According to HSE06, CaMgPb2P4 (C2) has a calculated band gap of 1.11 eV. According to vdW-DF-cx, Ca₃SnSe₄ (P4/mmm) has an elastic stiffness coefficient c33 of 121.8 GPa, an elastic stiffness coefficient c44 of 20.40 GPa, a Voigt-Reuss-Hill Poisson ratio ν_VRH of 0.245, a polycrystalline longitudinal elastic wave velocity vl of 4.643 km/s, a shear sound speed (polycrystalline) of 2.700 km/s and a Debye temperature (elastic) of 299.7 K. At the rev-vdW-DF2 level, VPt₂S₂Se₄ (P3m1) (FM) shows a formation energy per atom of -0.49 eV per atom. At the PBEsol level, triclinic CuWO₄ ((001)-plane biaxial strain: +2.4%) shows a DOS near EF (about ±0.4 eV) of 0.393 states/eV per atom, an elastic strain energy of 7.819 meV atom⁻¹ and a mean in-plane stress (negative in compression) of 4.799 GPa.